Calculated properties

aminated m-HfO2(001) with 3.8 bridging NH2/nm² and 3.8 bridging OH/nm², surface N atom (bonded to 2 H, and to C of the adsorbate; donating an H bond to O; 1.7 Å above the adsorbate-free surface's top heavy atom) beside reacted CoCp(CO)2 (turned into C7H7CoNO2 (with NH2 from the slab, on Hf)), surface coverage 0.95 nm⁻² by PBEsol ΔSCF on r2SCAN+rVV10 geometries (remark: its lab check passed, but had no case like this; the surface is metastable, as it has a lower form; other products may be lower; less sure, as electrons probably drifted into a level that the hole pulls down) -> N 1s BE (vs. E_vac of the adsorbate-free surface, one-point calibration to experiment) 404.31 eV
α-cristobalite SiO2(101) with 4.9 single silanols per nm², N atom (in CH5InN; bonded to 2 H and In; accepting an H bond from O) of the adsorbed product of the step O-InMe2* + NH3 → O-InMe(NH2)* + CH4 (earlier: InMe3 binds at O-H and loses Me as CH4), coverage 0.61 per nm² by r2SCAN ΔSCF on r2SCAN+rVV10 geometries (remark: its lab check passed, but had no case like this; the product may have lower forms) -> N 1s BE (vs. E_vac of the adsorbate-free surface, one-point calibration to experiment) 404.34 eV